First-principles data

With optB88-vdW//rev-vdW-DF2, we obtain for the reaction Ru(EtCp)(dmpd)* → Ru(EtCp)* + dmpd* on Ru(10-15) precovered with 5.9 CO per nm² (1.69 nm² cell, dmpd: 2,4-dimethylpentadienyl) (remark: the same calculation in rev-vdW-DF2 missed its lab check on clean surfaces' barriers; the barrier may be too high, as the path starts above the reactants' lowest state; the clean surface was searched harder than the layer; only an estimate, as no saddle converged) a TS energy shift, covered minus clean surface, gas-referenced of 0.68 eV. With optB88-vdW//rev-vdW-DF2, we obtain for the surface reaction Si2H6(a) → 2 SiH3(a) on Si-terminated Mo3Si (110) precovered with 5.9 I per square nanometre (1.35 nm² cell) (remark: the same calculation in rev-vdW-DF2 missed its lab check on clean surfaces' barriers; the layer rearranges into a higher form than its reference, and a lower one may exist; it binds differently on the clean surface; the clean surface's value is doubtful) a TS energy shift, covered minus clean surface, gas-referenced of 3.04 eV. With rev-vdW-DF2, we obtain for CH3CH2OH* dissociation to CH3CH2O* + H* on N(CH3)2/Mo(110) with 4.5 N(CH3)2 species/nm² (1.12 nm² cell) (remark: this method missed its lab check on clean surfaces' barriers; the layer rearranges into a higher form than its reference, and a lower one may exist; it binds differently on the clean surface) a TS energy shift, covered minus clean surface, gas-referenced of 0.63 eV. With RPBE//rev-vdW-DF2, we obtain for HCOOH* → CHOH* + O* on Rh(111) already carrying 9.9 × 10¹⁴ F adatoms/cm² (1.01 nm² cell) (remark: the barrier may be too high, as the path starts above the reactants' lowest state; only an estimate, as no saddle converged; the clean surface's value is doubtful) a TS energy shift, covered minus clean surface, gas-referenced of 1.29 eV. With r2SCAN+rVV10//rev-vdW-DF2, we obtain for the reaction Ir(hfac)(CO)2* → Ir(hfac)(CO)* + CO* on Ir(211) precovered with 7.7 NH per nm² (1.82 nm² cell, hfac: hexafluoroacetylacetonate) (remark: the same calculation in rev-vdW-DF2 missed its lab check on clean surfaces' barriers; it binds differently on the clean surface; the top lies below the separated reactants or products) a TS energy shift, covered minus clean surface, gas-referenced of 2.79 eV. With r2SCAN+rVV10//rev-vdW-DF2, we obtain for the reaction SiH3Cl* → SiH2Cl* + H* on Si-terminated PtSi(011) (axes b < a < c) precovered with 3.8 CH3 per nm² (1.58 nm² cell) (remark: the same calculation in rev-vdW-DF2 missed its lab check on clean surfaces' barriers; it binds differently on the clean surface) a TS energy shift, covered minus clean surface, gas-referenced of -0.14 eV.